{"compound": "180° polarization domain wall on (11-20) in wurtzite-structure AlN", "system": "the armchair inversion boundary", "method": "DFT (PBEsol)", "remark": "not checked against measurements", "domain wall formation energy per unit area [mJ/m²]": 294.1, "areal energy barrier for rigid domain-wall motion by one step [mJ/m²]": 278.5, "polarization difference across the domain wall [μC/cm2]": 267.3}
{"compound": "(100)-oriented 180° domain boundary in polar orthorhombic HfO2, space group Pca2_1", "system": "with the tetragonal pattern kept and the polar layers in register, at -3% biaxial strain across the polar axis", "method": "r2SCAN+rVV10", "remark": "not checked against measurements", "domain wall formation energy per unit area [mJ/m²]": 349.5, "Eb for whole-wall migration by one step, oxygen staying within its cation tetrahedron [mJ/m²]": 70.9, "critical electric field for barrier-free sideways motion of the whole domain boundary at 0 K, with no O leaving its cation tetrahedron [MV/cm]": 7.9, "ΔP across the domain wall with O confined to its cation tetrahedron [μC/cm2]": 126.9, "lattice expansion perpendicular to the wall plane [pm]": 0}
{"compound": "(100)-oriented 180° domain boundary in polar orthorhombic ZrO2, space group Pca2_1", "system": "with the tetragonal pattern kept and the polar layers shifted by half a cell, strained across the polar axis by 0% along a and -1.5% along b", "method": "r2SCAN+rVV10", "remark": "not checked against measurements; the cell's two walls differ", "domain wall formation energy per unit area [mJ/m²]": 435.3}
{"compound": "(010)-oriented 180° domain boundary in polar orthorhombic Hf0.5Zr0.5O2, space group Pca2_1", "system": "with the tetragonal pattern reversed and the polar layers in register, which is locally Pbca, cations ordered in planes that alternate along c", "method": "r2SCAN meta-GGA", "remark": "not checked against measurements", "domain wall formation energy per unit area [mJ/m²]": -19.2, "coherent wall-motion barrier per step with O passing through the cation plane [mJ/m²]": 217.1, "wall polarization change ΔP, with oxygen crossing the cation layer [μC/cm2]": 137.3}
{"compound": "the 180° domain wall on (11-20) in wurtzite Al0.833Mg0.083Zr0.083N", "system": "the armchair inversion boundary, one random arrangement of 240 sites", "method": "LDA on r2SCAN+rVV10 geometries", "remark": "not checked against measurements", "domain wall formation energy per unit area [mJ/m²]": 264, "average barrier to domain-wall displacement by one step with the wall constrained to stay planar [mJ/m²]": 219}
{"compound": "180° polarization domain wall on (11-20) in wurtzite-structure Al0.583Ga0.417N", "system": "the armchair inversion boundary, one random arrangement of 240 sites", "method": "LDA on r2SCAN+rVV10 geometries", "remark": "not checked against measurements", "domain wall formation energy per unit area [mJ/m²]": 347, "average barrier to domain-wall displacement by one step with the wall constrained to stay planar [mJ/m²]": 317}
{"compound": "180° polarization domain wall on (10-10) in wurtzite-structure Al0.833Ga0.167N", "system": "the zigzag inversion boundary IDB*, one random arrangement of 216 sites", "method": "r2SCAN on r2SCAN+rVV10 geometries", "remark": "not checked against measurements", "domain wall formation energy per unit area [mJ/m²]": 261, "average barrier to domain-wall displacement by one step with the wall constrained to stay planar [mJ/m²]": 562}
{"compound": "180° (100) domain wall of tetragonal BaTiO3", "system": "at -1% biaxial strain across the polar axis", "method": "HSE06 on r2SCAN+rVV10 geometries", "remark": "not checked against measurements", "domain wall formation energy per unit area [mJ/m²]": 16}
{"compound": "180° polarization domain wall on (10-10) in wurtzite-structure Zn0.500Mg0.500O", "system": "the zigzag inversion boundary IDB*, one random arrangement of 216 sites", "method": "LDA on r2SCAN+rVV10 geometries", "remark": "not checked against measurements", "domain wall formation energy per unit area [mJ/m²]": 169, "average barrier to domain-wall displacement by one step with the wall constrained to stay planar [mJ/m²]": 217}
{"compound": "180° polarization domain wall on (11-20) in wurtzite-structure Al0.167Sc0.417Ga0.417N", "system": "the armchair inversion boundary, one random arrangement of 240 sites", "method": "r2SCAN on r2SCAN+rVV10 geometries", "remark": "not checked against measurements", "domain wall formation energy per unit area [mJ/m²]": 211, "average barrier to domain-wall displacement by one step with the wall constrained to stay planar [mJ/m²]": 149}
{"compound": "the 180° domain wall on (10-10) in wurtzite Al0.833B0.167N", "system": "the zigzag inversion boundary IDB*, one random arrangement of 216 sites", "method": "HSE06 on r2SCAN+rVV10 geometries", "remark": "not checked against measurements", "domain wall formation energy per unit area [mJ/m²]": 245, "average barrier to domain-wall displacement by one step with the wall constrained to stay planar [mJ/m²]": 465}
{"compound": "180° polarization domain wall on (21-30) in wurtzite-structure GaN", "system": "an IDB* with a kink every 2½ cells, whose step moves those kinks, at -4% biaxial strain across the polar axis", "method": "r2SCAN meta-GGA", "remark": "not checked against measurements", "domain wall formation energy per unit area [mJ/m²]": 458.4, "areal energy barrier for rigid domain-wall motion by one step [mJ/m²]": 292.5, "polarization difference across the domain wall [μC/cm2]": 302.3}
{"compound": "the 180° domain wall on (10-10) in R3c LiTaO3", "system": "the X wall", "method": "r2SCAN+rVV10", "remark": "not checked against measurements; the cell's two walls differ", "domain wall formation energy per unit area [mJ/m²]": 93.7, "areal energy barrier for rigid domain-wall motion by one step [mJ/m²]": 14.7}
{"compound": "the 180° domain wall on (11-20) in wurtzite BN", "system": "the armchair inversion boundary, at -2% biaxial strain across the polar axis", "method": "LDA on r2SCAN+rVV10 geometries", "remark": "not checked against measurements", "domain wall formation energy per unit area [mJ/m²]": 1092.7, "areal energy barrier for rigid domain-wall motion by one step [mJ/m²]": 1044.4}
{"compound": "(010)-oriented 180° domain boundary in polar orthorhombic Zr0.750Ce0.250O2, space group Pca2_1", "system": "with the tetragonal pattern reversed and the polar layers in register, which is locally Pbca, one random arrangement of 168 sites", "method": "r2SCAN on r2SCAN+rVV10 geometries", "remark": "not checked against measurements", "domain wall formation energy per unit area [mJ/m²]": 15, "mean barrier for the wall to move one step, held flat (with oxygen crossing the cation plane) [mJ/m²]": 317}
{"compound": "180° polarization domain wall on (10-10) in wurtzite-structure Al0.917Sc0.083N", "system": "the zigzag inversion boundary IDB*, one random arrangement of 216 sites", "method": "PBEsol on r2SCAN+rVV10 geometries", "remark": "not checked against measurements", "domain wall formation energy per unit area [mJ/m²]": 208, "average barrier to domain-wall displacement by one step with the wall constrained to stay planar [mJ/m²]": 465}